Simulation summary

[PW91] monoclinic ordered ZrSi0.5Ge0.5(010) (space group P2_1/m), 5.8 Å thin film: electron work function = 3.49 eV
[WC] CaPd2As2, (100)-oriented film, thickness: approx. 9 Å, indexing: ordered cell, substitution: P for outermost As: electron work function = 3.84 eV
[GGA-PBE] orthorhombic ordered Ba0.5Sr0.5PtSb3(110) (space group Amm2), 10.6 Å thin film: electron work function = 3.74 eV
[GGA-PBEsol] cubic Ti2MoAl(110) (space group Fm-3m), 8.9 Å thin film: electron work function = 4.47 eV
[GGA-PBE] hexagonal WN(10-10) (space group P6_3mc), 7.5 Å thin film: electron work function = 4.42 eV [experiment: WN (phase not stated): work function 5 eV (capacitor top electrode material)]
[vdW-DF-cx] AlB2-type MoB2(11-20), 10.6 Å thin film: electron work function = 5.40 eV
[RPBE+D3] rhombohedral ordered InP0.5Sb0.5(11-20) (space group R-3m), 5.9 Å thin film: electron work function = 3.91 eV
[GGA-PBE] TaN, (11-20)-oriented film, ~10 Å thick, outermost Ta replaced by V: electron work function = 4.05 eV
[GGA-PBEsol] tetragonal Mn2Sb(100) (space group P4/nmm), 7.7 Å thin film (remark: not the ground state; doubtful: the cells may differ in a second way, such as a distortion that only some of them made, so their differences needn't come from the stated change): electron work function = 4.28 eV
[GGA-PBEsol] Na3In (space group I4/mmm), (100) surface, 4.8 Å film: electron work function = 2.70 eV
[GGA-PBEsol] SnCu, (10-10) film, about 7 Å thick, with Ta for the outermost Sn: electron work function = 4.77 eV
[GGA-PBE] PdPt, (101)-oriented film, approximately 11 Å thick, {111} in cubic notation, with rhodium replacing the outermost palladium: electron work function = 5.43 eV
[DFT-LDA] trigonal ZrTe2 (space group P-3m1), 2D form, 1 monolayer: electron work function = 5.13 eV
[rev-vdW-DF2] orthorhombic IrCuAl2(110) (space group Cmme), 10.8 Å thin film: electron work function = 5.04 eV
[GGA-PBEsol] PdIn, (110)-oriented film, ~14 Å thick, outermost In replaced by Mg: electron work function = 4.37 eV
[r2SCAN meta-GGA] B1 HfN(001), 4.5 Å thin film: electron work function = 2.85 eV [experiment: HfN (Fm-3m): work function 3.7 eV]
[DFT-LDA] NiAs-type CrTe (space group P63/mmc), (11-20) surface, 4.0 Å film: electron work function = 4.36 eV
[GGA-PBEsol] TaGe2, (0001)-oriented film, ~9 Å thick, outermost Ge replaced by Al: electron work function = 4.24 eV
[WC] rhombohedral Sn2SbCl(11-20) (space group R-3m), 6.7 Å thin film: electron work function = 4.15 eV
[rev-vdW-DF2] PbGeCTe (space group P3m1), sheet, 2 layers (remark: doubtful): electron work function = 4.30 eV
[rSCAN] Al, (001) film, about 10 Å thick, with In for the outermost Al (remark: doubtful): electron work function = 3.96 eV
[r2SCAN meta-GGA] ScOs2 (space group P63/mmc), (10-10) surface, 8.9 Å film: electron work function = 3.67 eV
[GGA-PBE] Mo (space group Im-3m), (111) surface, 8.2 Å film: electron work function = 4.04 eV [experiment: work function 4.36 eV (bcc, single crystal, (111) face)]
[PW91] CoNiB2 (space group C2/m), (100) surface, 3.6 Å film: electron work function = 4.65 eV
[vdW-DF2] orthorhombic CoNiGeSi(010) (space group Pmc2_1), 5.8 Å thin film: electron work function = 4.18 eV
[r²SCAN+rVV10] cubic LiMg2Ag(110) (space group Fm-3m), 7.1 Å thin film: electron work function = 3.86 eV
[DFT-LDA] PdNb2S6, 2D form: electron work function = 5.82 eV
[r²SCAN+rVV10] cubic W(111) (space group Im-3m), 10.0 Å thin film: electron work function = 4.37 eV [experiment: work function 4.4 eV (bcc, single crystal, (111) face, thermionic emission)]
[r²SCAN+rVV10] rhombohedral NbSiC2(11-20) (space group R3m), 4.8 Å thin film: electron work function = 4.28 eV
[GGA-PBE] TiPtSi2 (space group Pmn21), (100) surface, 7.1 Å film: electron work function = 3.80 eV
[GGA-PBEsol] tetragonal HfPdBi(110) (space group I4mm), 7.2 Å thin film: electron work function = 4.00 eV
[DFT-LDA] ordered TiS0.5Te0.5Se, 2D form: electron work function = 5.35 eV